pristine Mo(110), band of the Co-C stretch of CH bonded to two C and Co (one mode per cell) at the reacting site after the step CoCp(CO)2 → Co(C5H5)(CO)* + CO*, 1.1 nm² cell | DFT (PBEsol) (remark: not checked against measurements; the product may have lower forms) | I_IR per cell (E ⊥ surface) 0.2 km/mol